First-principles data

## monoclinic ordered Ga0.4Al0.6As (C2)
DFT (PBEsol) results
V/N: 22.8 Å^3/atom

## TiS2 (P42/nmc), at 8 GPa
GFN1-xTB (tight binding) results
remark: without LO-TO splitting
highest phonon wavenumber at q = 0 (without LO–TO splitting): 384 1/cm

## BiVC2 (R3m)
PBE+D3(BJ) results
a: 3.350 angstrom
lattice constant c: 20.34 angstrom
D_calc: 7.154 g/cm^3
average nearest-neighbor distance ⟨dNN⟩: 2.016 angstrom

## monoclinic cobalt monogermanide, +4.5% biaxial strain in the (001) plane
DFT (PBE) results
N(E) within ~0.2 eV of EF: 0.777 states/eV per atom
E(ε) − E(0): 44.22 meV atom⁻¹
mean in-plane normal stress in the tension-positive convention: 10.79 GPa

## cubic FeIrMn2 (Fm-3m), -0.5% uniaxial strain along [001]
DFT (PBEsol) results
theoretical bandgap: 0.00 eV

## orthorhombic VW3Si8 (Immm)
r2SCAN meta-GGA results
enthalpy of formation: -0.33 eV per atom

## orthorhombic Ru3Ag (Cmmm)
DFT (PBEsol) results
enthalpy of formation: 0.53 eV per atom

## tetragonal ordered Hf0.4Ti0.6N (I4/mmm)
DFT (PBEsol) results
N(E) within ~0.2 eV of EF: 0.400 states/eV per atom